First-principles data

With r2SCAN+rVV10 with HSE06 band edges, we obtain for antimony replacing tellurium (Sb_Te) in cubic Au3NbTe4 (P-43m) (at the chemical potential limit most favorable to the defect) a formation energy with the Fermi level at midgap of 0.47 eV.